Simulation summary

formula; space group; system; theory; result
RhAsS; P2₁3, cubic; (110) surface plane, 12.2 Å film; MACE-MPA-0 (machine-learned potential); surface energy 1.36 J/m2
Sc₅ZrRh₆; Cmmm, orthorhombic; -; r2SCAN+rVV10; formation energy -1.04 eV/atom